Calculated properties

aqueous [Cu(CN)4]³⁻ ion, tetrahedral, singlet, ligand bound by 4 C; ligand, in any protonation state: cyanide; B3LYP-D4/C-PCM with no outer waters; vibrational zero-point energy 74.2 kJ/mol; coordination number of copper 4
aqueous [MoO3(C2H3O2)]⁻, tetrahedral, singlet, ligand bound by 1 carboxyl O; ligand, in any protonation state: acetate; B3LYP-D4/C-PCM with no outer waters; vibrational zero-point energy 154.7 kJ/mol; coordination number of molybdenum 4
aqueous [TiOF4]²⁻, distorted square pyramidal, singlet; B3LYP-D4/C-PCM with no outer waters; vibrational zero-point energy 26.4 kJ/mol; coordination number of titanium 5
aqueous [TaOF5]²⁻, octahedral, singlet; B3LYP-D4/C-PCM with no outer waters; vibrational zero-point energy 30.8 kJ/mol; coordination number of tantalum 6
aqueous [AuBr4]⁻ ion, sq. planar, 2S + 1 = 1; B3LYP-D4/C-PCM with no outer waters; vibrational zero-point energy 7.5 kJ/mol; symmetric Au–L stretch frequency (harmonic) 194 1/cm; coordination number of gold 4
aqueous [MnO4]⁻, tetrahedral, singlet; B3LYP-D4/C-PCM with no outer waters; vibrational zero-point energy 34.2 kJ/mol; symmetric Mn–L stretch frequency (harmonic) 937 1/cm; coordination number of manganese 4
C6H4N3(1−) (solvent: water), singlet; ligand, in any protonation state: benzotriazole; B3LYP-D4/C-PCM with no outer waters; vibrational zero-point energy 244.1 kJ/mol
aqueous [VF6]⁻ ion, octahedral coordination, spin singlet; B3LYP-D4/C-PCM with no outer waters; vibrational zero-point energy 34.4 kJ/mol; symmetric V–L stretch frequency (harmonic) 656 1/cm; coordination number of vanadium 6
aqueous [YF6]³⁻, octahedral, singlet; B3LYP-D4/C-PCM with no outer waters; vibrational zero-point energy 19.9 kJ/mol; symmetric Y–L stretch frequency (harmonic) 413 1/cm; coordination number of yttrium 6
[SnCl6]²⁻ dianion in the aqueous phase, octahedral coordination, spin singlet; B3LYP-D4/C-PCM with no outer waters; vibrational zero-point energy 15.9 kJ/mol; symmetric Sn–L stretch frequency (harmonic) 277 1/cm; coordination number of tin 6